* Hg₂SeTe in #160: PET-OMat-S (machine-learned potential) isotropic shear modulus μ (Hill approximation) 14.28 GPa, Young's modulus (Voigt–Reuss–Hill average) 37.89 GPa, elastic constant C11 59.78 GPa, elastic constant C12 25.88 GPa, elastic constant C13 23.30 GPa, elastic constant C33 63.98 GPa
* LaPbBi₂ in #123: LDA isotropic shear modulus μ (Hill approximation) 21.94 GPa, Young's modulus (Voigt–Reuss–Hill average) 58.79 GPa, elastic constant C11 76.47 GPa, elastic constant C12 51.37 GPa, elastic constant C13 52.62 GPa, elastic constant C33 85.44 GPa
* BiTaS₄ in #10: r2SCAN+D3(BJ) isotropic shear modulus μ (Hill approximation) 25.46 GPa, Young's modulus (Voigt–Reuss–Hill average) 61.84 GPa, Voigt-Reuss-Hill Poisson ratio ν_VRH 0.214
* Sc₄GaN₅ in #119, in the In₄GaN₅ lattice: PBEsol isotropic shear modulus μ (Hill approximation) 50.60 GPa, Young's modulus (Voigt–Reuss–Hill average) 132.4 GPa, elastic constant C11 205.1 GPa, elastic constant C12 46.02 GPa, elastic constant C13 91.79 GPa
* Pd₂Al in #194: EAM (force field) isotropic shear modulus μ (Hill approximation) 13.75 GPa, Young's modulus (Voigt–Reuss–Hill average) 39.63 GPa, elastic constant C11 150.6 GPa, elastic constant C12 107.8 GPa, elastic constant C13 68.07 GPa, elastic constant C33 227.4 GPa
* HfFeIr₂Co₂Ga₂ in #115: PET-OMat-S (machine-learned potential) (remark: doubtful: it relaxed to a cell whose proportions differ from the given one's by over 8%) isotropic shear modulus μ (Hill approximation) 48.29 GPa, Young's modulus (Voigt–Reuss–Hill average) 134.0 GPa, elastic constant C11 290.1 GPa, elastic constant C12 103.3 GPa, elastic constant C13 196.6 GPa, elastic constant C33 225.8 GPa
* NbV2Sn in Ama2: PET-MAD-S 1.6 (machine-learned potential) isotropic shear modulus μ (Hill approximation) 48.10 GPa, Young's modulus (Voigt–Reuss–Hill average) 130.2 GPa, Voigt-Reuss-Hill Poisson ratio ν_VRH 0.353, longitudinal sound speed in the polycrystalline material 5.136 km/s, polycrystalline transverse sound velocity 2.449 km/s, θD^el 323.9 K
* SeO2 in P1: BEEF-vdW isotropic shear modulus μ (Hill approximation) 5.63 GPa, Young's modulus (Voigt–Reuss–Hill average) 14.91 GPa, Voigt-Reuss-Hill Poisson ratio ν_VRH 0.323
* RuIrNi₃Al₅ in #8: SevenNet-0 (machine-learned potential) isotropic shear modulus μ (Hill approximation) 37.08 GPa, Young's modulus (Voigt–Reuss–Hill average) 100.2 GPa, Voigt-Reuss-Hill Poisson ratio ν_VRH 0.351, longitudinal sound speed in the polycrystalline material 4.749 km/s, polycrystalline transverse sound velocity 2.272 km/s, θD^el 315.9 K
* RbCdCl2Br in P4/mmm, on the lattice of CsCdCl2Br: r²SCAN isotropic shear modulus μ (Hill approximation) 14.01 GPa, Young's modulus (Voigt–Reuss–Hill average) 36.36 GPa, elastic constant C11 54.70 GPa, elastic constant C12 18.60 GPa, elastic constant C13 16.89 GPa
* MnCo₂PtNi₄ in #123: SevenNet-0 (machine-learned potential) isotropic shear modulus μ (Hill approximation) 63.00 GPa, Young's modulus (Voigt–Reuss–Hill average) 172.1 GPa, elastic constant C11 265.5 GPa, elastic constant C12 198.8 GPa, elastic constant C13 183.7 GPa, elastic constant C33 260.3 GPa
* Ba₂TaPt₄Si₃ in #115: PET-OMat-S (machine-learned potential) isotropic shear modulus μ (Hill approximation) 32.74 GPa, Young's modulus (Voigt–Reuss–Hill average) 87.82 GPa, elastic constant C11 151.3 GPa, elastic constant C12 55.05 GPa, elastic constant C13 78.41 GPa, elastic constant C33 107.5 GPa